Calculated properties

At the HISS+SOC level, Sr3In2O4Te2 (space group R-3m) shows a calculated E_gap of 0.00 eV.